DFT results

manganese at the Σ5 [001](310) symmetrical tilt grain boundary in fcc iridium, substitutional solute on the Ir site, 4.28 atoms nm⁻² | LDA + Landauer transport (remark: the same calculation in r2SCAN missed its lab check on pure metals' clean boundaries; the solute changed the boundary's structure; what a magnetic solute adds depends strongly on the functional; may not be converged) | spin-up specific resistance 1.65 fΩ m² | spin-down channel area-specific resistance 1.38 fΩ m²
symmetric Σ5 [001] tilt grain boundary on the (210) plane of CsCl-type NiAl containing Mn in place of Al, solute coverage 2.73 atoms/nm² | LDA + Landauer transport (remark: the same calculation in r2SCAN missed its lab check on pure metals' clean boundaries; what a magnetic solute adds depends strongly on the functional; may not be converged) | spin-up specific resistance 1.86 fΩ m² | spin-down channel area-specific resistance 1.83 fΩ m²